{"compound": "α-cristobalite SiO2(101) slab with single (Q3) silanols at a coverage of 4.9 nm⁻²", "system": "O atom (in Cl3HfOZn; bonded to Zn and Hf) of the adsorbed product of the step Zn-O-H* + HfCl4 → Zn-O-HfCl3* + HCl (earlier: ZnMe2 binds at O-H and loses Me as CH4, then H2O replaces the grafted group's Me with OH, releasing CH4), coverage 0.61 × 10¹⁴ cm⁻²", "method": "r2SCAN+rVV10", "remark": "the product may have lower forms", "bond length O-Zn [Å]": 1.82, "bond length O-Hf [Å]": 1.84, "height above the adsorbate-free surface's top heavy atom [Å]": 1.6}
{"compound": "bare amorphous InGaZnO4", "system": "surface O atom (bonded to Zn, and to Ta of the adsorbate; 0.3 Å below the adsorbate-free surface's top heavy atom) beside the adsorbed product of the step Ta(NMe2)5 → Ta(NMe2)4* + NMe2*, coverage 0.86 per nm²", "method": "r2SCAN+rVV10", "remark": "one small patch, and a learned potential made the glass; the product may have lower forms", "bond length O-Zn [Å]": 1.96, "bond length O-Ta (to the adsorbate) [Å]": 1.88}
{"compound": "(0001)-oriented wurtzite-phase ZnO, surface-hydroxylated to 5.6 bridging OH groups/nm²", "system": "surface O atom (bonded to Zn, and to Zr of the adsorbate; 0.5 Å above the adsorbate-free surface's top heavy atom) beside the adsorbed product of the step O-H* + ZrCl4 → O-ZrCl3* + HCl, coverage 0.92 × 10¹⁴ cm⁻²", "method": "r2SCAN+rVV10", "remark": "the slab has an unscreened polarization field; the product may have lower forms", "bond length O-Zn [Å]": 1.93, "bond length O-Zr (to the adsorbate) [Å]": 1.83}